{"formula": "amorphous 2:3:1 indium-gallium-zinc oxide", "case": "O atom (neighbours Ga at 1.85 Å (which has 4 O), Ga at 1.86 Å (4 O), Zn at 2.01 Å (4 O)), quenched structure 5, no defects", "xc": "r2SCAN ΔSCF", "remark": "not checked against measurements; a learned potential made the glass", "O 1s core-level binding energy shift relative to the O average in the defect-free film [eV]": 0.09}
{"formula": "α-cristobalite SiO2(101) surface with 4.9 Cl atoms per nm²", "case": "O atom (in O3; bonded to O, and to Cl of the surface) of reacted O3 (turned into ClO3 (with Cl from the slab, on Si)), adsorbate coverage of 0.61 per nm²", "xc": "HSE06 ΔSCF on r2SCAN+rVV10 geometries", "remark": "not checked against measurements; other products may be lower; less sure, as electrons probably drifted into a level that the hole pulls down", "ΔBE(O 1s) vs. O bonded to O in O3(g) [eV]": -0.41}
{"formula": "amorphous HfO2 with 6.7 OH per nm²", "case": "O atom (bonded to C, and to Hf of the surface; accepting an H bond from O) of intact adsorbed HCHO, coverage 0.84 per nm²", "xc": "PBEsol ΔSCF on r2SCAN+rVV10 geometries", "remark": "not checked against measurements; one small patch, and a learned potential made the glass; at best metastable, as a reacted form is lower; a bond of the surface opens", "ΔBE(O 1s) vs. O bonded to C in HCHO(g) [eV]": -3.44}
{"formula": "(0001)-oriented hexagonal La2O3 with a hydroxylated surface carrying 10.0 OH sites per nm²", "case": "O atom (bonded to C, and to La of the surface; accepting an H bond from O) of intact adsorbed acetylacetone (enol), adsorbate coverage of 0.83 per nm²", "xc": "r2SCAN ΔSCF on r2SCAN+rVV10 geometries", "remark": "not checked against measurements; one of several forms of this termination; the surface is metastable, as it has a lower form; at best metastable, as a reacted form is lower; a bond of the surface opens; a little less sure, as it converged slowly", "O 1s binding energy shift relative to O bonded to C in gas-phase acetylacetone [eV]": -2.77, "final-state relaxation contribution to the O 1s core-level shift, referenced to O bonded to C in the free Hacac molecule [eV]": -1.30}
{"formula": "amorphous In-Zn oxide (In:Zn = 5:1)", "case": "O atom (of a hydroxyl; neighbours Zn at 2.04 Å (which has 4 O), In at 2.25 Å (6 O), In at 2.37 Å (6 O); H at 0.969 Å; 0.97 Å from the defect) at interstitial H (charge +1; as a hydroxyl; nearest metals Zn at 2.3 Å, Zn at 2.3 Å, In at 2.5 Å, In at 2.6 Å and In at 2.7 Å)", "xc": "HSE06 ΔSCF on r2SCAN geometries", "remark": "a learned potential made the glass; without the cell's charged background, about 0.2 eV higher per unit of positive charge", "O 1s core-level binding energy shift relative to the O average in the defect-free film [eV]": 1.70}
{"formula": "amorphous 4:1:1 indium-gallium-zinc oxide", "case": "O atom (neighbours Ga at 1.91 Å (which has 3 O), Zn at 2.06 Å (4 O), In at 2.11 Å (5 O), In at 2.34 Å (6 O); 3.21 Å from the defect) at interstitial H (charge -1; as H on metal; nearest metals Ga at 1.6 Å, Zn at 1.8 Å, In at 2.5 Å, Zn at 2.7 Å and Ga at 3.1 Å)", "xc": "LAK ΔSCF on r2SCAN geometries", "remark": "not checked against measurements; a learned potential made the glass; usually not the lowest form at this charge; includes a lasting rearrangement of the glass; without the cell's charged background, about 0.2 eV higher per unit of positive charge", "O 1s core-level binding energy shift relative to the O average in the defect-free film [eV]": 0.35}
{"formula": "SiO2 layer on the 4H-SiC(11-20) surface", "case": "O atom (bonded to 1 C at 1.45 Å and 1 Si at 1.68 Å with an angle of 118°; 2.3 Å from the defect's centre; 0.5 Å into the amorphous SiO2 from the interface) at an O vacancy (charge 0; 0.6 Å into the amorphous SiO2 from the interface) in a stack", "xc": "HSE06 ΔSCF", "remark": "atoms' shifts narrowly missed their lab check; one small model of the interface", "defect-induced shift in the O 1s binding energy of the same atom [eV]": -0.14}
{"formula": "amorphous ZrO2 on amorphous Al2O3", "case": "O atom (bonded to 3 Al at 1.73 to 1.82 Å; 4.3 Å from the defect's centre; 3.0 Å into the amorphous Al2O3 from the interface) at an O vacancy (charge +1; spin moment 1 μB; 0.5 Å into the amorphous Al2O3 from the interface) in a stack", "xc": "HSE06 ΔSCF", "remark": "atoms' shifts narrowly missed their lab check; one small model of the interface; the mean of any spin-split line", "defect-induced shift in the O 1s binding energy of the same atom [eV]": 0.00}
{"formula": "clean anatase TiO2(101) surface", "case": "O atom (bonded to H and C; donating an H bond to O) of intact adsorbed EtCOOH, adsorbate coverage of 0.86 per nm²", "xc": "PBEsol ΔSCF on r2SCAN+rVV10 geometries", "remark": "not checked against measurements", "core-level O 1s binding-energy shift (relative to O bonded to H and C in gaseous EtCOOH) [eV]": -1.12}
{"formula": "hydroxylated wurtzite ZnO(10-10) with 3.0 on-top OH, 3.0 μ-OH and 3.0 H2O per square nanometre", "case": "O atom (in C2H3O2; bonded to C, and to Zn of the surface) of reacted acetic acid (split into C2H3O2 (on Zn) and H (on O)), adsorbate coverage of 0.75 per nm²", "xc": "PBEsol ΔSCF on r2SCAN+rVV10 geometries", "remark": "not checked against measurements; other products may be lower", "ΔBE(O 1s) vs. O bonded to C in AcOH(g) [eV]": -1.94}
{"formula": "amorphous 1:4:1 indium-gallium-zinc oxide", "case": "O atom (neighbours Ga at 1.86 Å (which has 4 O), Ga at 1.91 Å (5 O), In at 2.17 Å (5 O)), quenched structure 3, no defects", "xc": "r2SCAN ΔSCF", "remark": "not checked against measurements; a learned potential made the glass", "O 1s core-level binding energy shift relative to the O average in the defect-free film [eV]": -0.37}
{"formula": "HfO2/SiO2 on Si0.75Ge0.25(001) pseudomorphically strained to Si", "case": "O atom (bonded to 3 Si at 1.77 to 1.89 Å; 2.3 Å from the defect's centre; 1.9 Å into the amorphous SiO2 from the Si0.75Ge0.25/SiO2 interface at the channel's upper face) at a Si dangling bond (backed by one Ge, one O and one Si) with added S (charge +1; at the Si0.75Ge0.25/SiO2 interface at the channel's upper face) in a stack", "xc": "HSE06 ΔSCF", "remark": "atoms' shifts narrowly missed their lab check; one small model of the interface; the alloy is an ordered stand-in; the defect has rebonded away from its first site", "defect-induced shift in the O 1s binding energy of the same atom [eV]": 1.73}
{"formula": "bare GaN(10-10) surface", "case": "O atom (in CHO2; bonded to C, and to Ga of the surface; one of 2 alike) of reacted HCOOH (split into CHO2 (on Ga) and H (on N)), adsorbate coverage of 1.01 per nm²", "xc": "PBEsol ΔSCF on r2SCAN+rVV10 geometries", "remark": "not checked against measurements; other products may be lower", "ΔBE(O 1s) vs. O bonded to C in HCOOH(g) [eV]": -1.21}
{"formula": "amorphous ternary oxide containing indium and gallium in a mole ratio of 1 to 5", "case": "O atom (neighbours Ga at 1.88 Å (which has 5 O), Ga at 1.92 Å (5 O), Ga at 1.92 Å (5 O)), quenched structure 7, no defects", "xc": "HSE06 ΔSCF on r2SCAN geometries", "remark": "not checked against measurements; a learned potential made the glass", "O 1s core-level binding energy shift relative to the O average in the defect-free film [eV]": -0.37}
{"formula": "β-silicon nitride", "sg": "P6_3/m, no. 176", "case": "complex of hafnium incorporated on the silicon sublattice and oxygen incorporated on the nitrogen sublattice (Hf_Si–O_N), charge +1, on the N site with 3 Si at 1.73 Å, atom: O with 2 Si at 1.72 to 1.73 Å and 1 Hf at 2.04 Å, part of the defect", "xc": "PBEsol ΔSCF on r2SCAN geometries", "remark": "such values missed their lab check", "O 1s XPS chemical shift vs. O on the N site (q = +1) [eV]": -0.50}
{"formula": "amorphous ternary oxide containing indium and gallium in a mole ratio of 3 to 1", "case": "O atom (neighbours Ga at 1.94 Å (which has 5 O), In at 2.05 Å (6 O), In at 2.09 Å (6 O)), quenched structure 7, no defects", "xc": "LAK ΔSCF on r2SCAN geometries", "remark": "not checked against measurements; a learned potential made the glass", "O 1s core-level binding energy shift relative to the O average in the defect-free film [eV]": -0.29}